Calculated properties

At the r2SCAN+U+rVV10 level, AcMnKCl6 in P-31c, #163 shows a ΔHf of -2.2 eV/atom.